First-principles data

a-Zr<sub>0.36</sub>Hf<sub>0.35</sub>La<sub>0.29</sub>O<sub>1.86</sub> by r²SCAN+rVV10 (remark: a learned potential made the glass) => harmonic heat capacity (100 K) 0.149 J/(g K), harmonic heat capacity (150 K) 0.220 J/(g K), harmonic heat capacity (200 K) 0.273 J/(g K), harmonic heat capacity (250 K) 0.311 J/(g K), harmonic heat capacity (300 K) 0.338 J/(g K), harmonic heat capacity (400 K) 0.372 J/(g K)
amorphous Si50K30Ge20 oxide by r²SCAN+rVV10 (remark: a learned potential made the glass; the cells have voids) => harmonic heat capacity (500 K) 0.812 J/(g K), harmonic heat capacity (600 K) 0.853 J/(g K)
a-C-B-Si (35 at.% B and 21 at.% Si, balance C, density 2.629 g/cm³) by r²SCAN+rVV10 (remark: a learned potential made the glass) => harmonic heat capacity (500 K) 1.24 J/(g K), harmonic heat capacity (600 K) 1.34 J/(g K)
amorphous silicon boron oxynitride (Si<sub>0.9</sub>B<sub>0.1</sub>O<sub>1.3</sub>N<sub>0.433</sub>) by r²SCAN+rVV10 (remark: a learned potential made the glass) => harmonic heat capacity (100 K) 0.236 J/(g K), harmonic heat capacity (150 K) 0.388 J/(g K), harmonic heat capacity (200 K) 0.521 J/(g K), harmonic heat capacity (250 K) 0.635 J/(g K), harmonic heat capacity (300 K) 0.732 J/(g K), harmonic heat capacity (400 K) 0.882 J/(g K)
a-Ge<sub>0.36</sub>Te<sub>0.33</sub>Sb<sub>0.31</sub> by r²SCAN+rVV10 (remark: a learned potential made the glass) => harmonic heat capacity (500 K) 0.233 J/(g K), harmonic heat capacity (600 K) 0.233 J/(g K)
Ni<sub>0.66</sub>Si<sub>0.27</sub>P<sub>0.07</sub> metallic glass by r²SCAN (remark: a learned potential made the glass; some cells are partly ordered) => harmonic heat capacity (500 K) 0.492 J/(g K), harmonic heat capacity (600 K) 0.499 J/(g K)
Fe<sub>0.78</sub>P<sub>0.22</sub> metallic glass by r²SCAN (remark: a learned potential made the glass) => harmonic heat capacity (500 K) 0.477 J/(g K), harmonic heat capacity (600 K) 0.482 J/(g K)
a-Si<sub>0.39</sub>Al<sub>0.36</sub>B<sub>0.25</sub>O<sub>1.7</sub> by r²SCAN+rVV10 (remark: a learned potential made the glass; the cells have voids) => harmonic heat capacity (500 K) 1.04 J/(g K), harmonic heat capacity (600 K) 1.11 J/(g K)
a-Sn<sub>0.5</sub>Ge<sub>0.28</sub>W<sub>0.17</sub>Al<sub>0.05</sub>O<sub>2.15</sub> by r²SCAN+rVV10 (remark: a learned potential made the glass) => harmonic heat capacity (100 K) 0.167 J/(g K), harmonic heat capacity (150 K) 0.246 J/(g K), harmonic heat capacity (200 K) 0.306 J/(g K), harmonic heat capacity (250 K) 0.353 J/(g K), harmonic heat capacity (300 K) 0.389 J/(g K), harmonic heat capacity (400 K) 0.437 J/(g K)
a-Se<sub>0.54</sub>As<sub>0.25</sub>Te<sub>0.21</sub> by r²SCAN+rVV10 (remark: a learned potential made the glass) => harmonic heat capacity (500 K) 0.279 J/(g K), harmonic heat capacity (600 K) 0.280 J/(g K)
amorphous Zn41Ga32In27 oxide by r²SCAN+rVV10 (remark: a learned potential made the glass) => harmonic heat capacity (100 K) 0.205 J/(g K), harmonic heat capacity (150 K) 0.293 J/(g K), harmonic heat capacity (200 K) 0.359 J/(g K), harmonic heat capacity (250 K) 0.408 J/(g K), harmonic heat capacity (300 K) 0.444 J/(g K), harmonic heat capacity (400 K) 0.488 J/(g K)
amorphous boron aluminum oxynitride (B<sub>0.63</sub>Al<sub>0.37</sub>O<sub>1.018</sub>N<sub>0.321</sub>) by r²SCAN+rVV10 (remark: a learned potential made the glass) => harmonic heat capacity (100 K) 0.258 J/(g K), harmonic heat capacity (150 K) 0.430 J/(g K), harmonic heat capacity (200 K) 0.586 J/(g K), harmonic heat capacity (250 K) 0.723 J/(g K), harmonic heat capacity (300 K) 0.840 J/(g K), harmonic heat capacity (400 K) 1.02 J/(g K)
a-Al<sub>0.73</sub>Si<sub>0.22</sub>Ba<sub>0.05</sub>O<sub>1.59</sub> by r²SCAN+rVV10 (remark: a learned potential made the glass) => harmonic heat capacity (500 K) 0.908 J/(g K), harmonic heat capacity (600 K) 0.959 J/(g K)
amorphous Hf58Zr42 oxide by r²SCAN+rVV10 (remark: a learned potential made the glass) => harmonic heat capacity (500 K) 0.385 J/(g K), harmonic heat capacity (600 K) 0.397 J/(g K)
a-Se<sub>0.86</sub>As<sub>0.14</sub> by r²SCAN+rVV10 (remark: a learned potential made the glass) => harmonic heat capacity (100 K) 0.229 J/(g K), harmonic heat capacity (150 K) 0.268 J/(g K), harmonic heat capacity (200 K) 0.287 J/(g K), harmonic heat capacity (250 K) 0.297 J/(g K), harmonic heat capacity (300 K) 0.303 J/(g K), harmonic heat capacity (400 K) 0.309 J/(g K)
a-Te-Sb-Ge (28.6 at.% Sb and 14.3 at.% Ge, balance Te) by r²SCAN+rVV10 (remark: a learned potential made the glass) => harmonic heat capacity (500 K) 0.209 J/(g K), harmonic heat capacity (600 K) 0.210 J/(g K)
a-Ta<sub>0.77</sub>Y<sub>0.23</sub>O<sub>2.27</sub> by r²SCAN+rVV10 (remark: a learned potential made the glass) => harmonic heat capacity (500 K) 0.368 J/(g K), harmonic heat capacity (600 K) 0.381 J/(g K)
amorphous aluminum hafnium zirconium oxynitride (Al<sub>0.76</sub>Hf<sub>0.13</sub>Zr<sub>0.11</sub>O<sub>0.861</sub>N<sub>0.506</sub>) by r²SCAN+rVV10 (remark: a learned potential made the glass) => harmonic heat capacity (500 K) 0.668 J/(g K), harmonic heat capacity (600 K) 0.701 J/(g K)
a-Ge<sub>0.4</sub>S<sub>0.34</sub>Se<sub>0.26</sub> by r²SCAN+rVV10 (remark: a learned potential made the glass) => harmonic heat capacity (100 K) 0.247 J/(g K), harmonic heat capacity (150 K) 0.310 J/(g K), harmonic heat capacity (200 K) 0.345 J/(g K), harmonic heat capacity (250 K) 0.366 J/(g K), harmonic heat capacity (300 K) 0.379 J/(g K), harmonic heat capacity (400 K) 0.393 J/(g K)
a-Se<sub>0.52</sub>Sb<sub>0.28</sub>Te<sub>0.2</sub> by r²SCAN+rVV10 (remark: a learned potential made the glass) => harmonic heat capacity (500 K) 0.245 J/(g K), harmonic heat capacity (600 K) 0.246 J/(g K)
amorphous Zr35Al27Ti21Si17 oxide by r²SCAN+rVV10 (remark: a learned potential made the glass) => harmonic heat capacity (100 K) 0.208 J/(g K), harmonic heat capacity (150 K) 0.337 J/(g K), harmonic heat capacity (200 K) 0.443 J/(g K), harmonic heat capacity (250 K) 0.526 J/(g K), harmonic heat capacity (300 K) 0.590 J/(g K), harmonic heat capacity (400 K) 0.676 J/(g K)
a-Sn<sub>0.39</sub>Zn<sub>0.39</sub>Ga<sub>0.22</sub>O<sub>1.5</sub> by r²SCAN+rVV10 (remark: a learned potential made the glass) => harmonic heat capacity (500 K) 0.504 J/(g K), harmonic heat capacity (600 K) 0.520 J/(g K)
a-Hf<sub>0.42</sub>Si<sub>0.34</sub>Al<sub>0.24</sub>O<sub>1.88</sub> by r²SCAN+rVV10 (remark: a learned potential made the glass) => harmonic heat capacity (500 K) 0.498 J/(g K), harmonic heat capacity (600 K) 0.522 J/(g K)
a-Sn<sub>0.64</sub>Zr<sub>0.3</sub>Zn<sub>0.06</sub>O<sub>1.94</sub> by r²SCAN+rVV10 (remark: a learned potential made the glass) => harmonic heat capacity (100 K) 0.162 J/(g K), harmonic heat capacity (150 K) 0.248 J/(g K), harmonic heat capacity (200 K) 0.315 J/(g K), harmonic heat capacity (250 K) 0.365 J/(g K), harmonic heat capacity (300 K) 0.401 J/(g K), harmonic heat capacity (400 K) 0.447 J/(g K)